Simulation summary

r²SCAN+rVV10 shifted to the HSE06 gap gives Sr5Sb2OS (P4/mmm) a n(E ⊥ c) at 589 nm of 2.91 and an index of refraction along c at a wavelength of 589 nm of 2.94.

r²SCAN+rVV10 shifted to the HSE06 gap gives AgAuGa2Se4 (I-4) a n(E ⊥ c) at 589 nm of 3.23 and an index of refraction along c at a wavelength of 589 nm of 3.05.

r²SCAN+rVV10 shifted to the HSE06 gap predicts that C24H26N8 (P-1) has a refractive index at 589 nm for light polarized at 32° to b of 1.54, a refractive index n for 589 nm light polarised at 32° to the c axis of 1.89 and a n (λ = 589 nm, E at 34° to a) of 2.04.

r²SCAN+rVV10 shifted to the HSE06 gap gives K2SeBr6 (potassium hexabromoselenate(IV)) (P4/mnc) a n(E ⊥ c) at 589 nm of 2.64 and an index of refraction along c at a wavelength of 589 nm of 2.59.

r²SCAN+U shifted to the HSE06 gap predicts that CuNiFe4O8 (C2/m) has a n (λ = 589 nm, E at 47° to a) of 2.34, a refractive index n for 589 nm light polarised at 12° to the c axis of 2.36 and a refractive index at 589 nm for light polarized along b of 2.43.